Simulation summary

r2SCAN+rVV10 run on CoSeI (Pmmn, #59) (remark: the magnetic order is undecided) finished: magnetic moment = 0.03 μB per atom
HSE06 hybrid DFT run on Bi2InO2F5 (Cm, #8) finished: computed band gap = 3.86 eV
scattering in proportion to the density of states in r2SCAN with spin-orbit coupling run on antifluorite dicalcium germanide, temperature: 900 finished: Seebeck coefficient without doping at 900 K, with scattering in proportion to the density of states = -539 μV/K
the learned potential PET-MAD, at its own relaxed structure and not DFT's run on LiRhH3 (I4/mmm) finished: volume by a learned potential = 8.53 Å³ per atom, formation energy by a learned potential = -0.203 eV per atom, energy above rivals by a learned potential = 112 meV per atom
r2SCAN meta-GGA run on manganese niobium oxide Mn5NbO12 (C2/m, #12) finished: volume = 9.8 Å³ per atom
r2SCAN+rVV10 run on BaHfSe2S (Pnma, #62) finished: volume = 26.3 Å³ per atom
r2SCAN meta-GGA run on Cr2GeS4 (Ima2, #46) finished: magnetic moment = 0.86 μB per atom
r2SCANh run on Li3Al3Se4S2 (Fdd2, #43) finished: computed least direct gap = 4.24 eV, density = 3.04 g/cm³, energy above competing phases = 4 meV/atom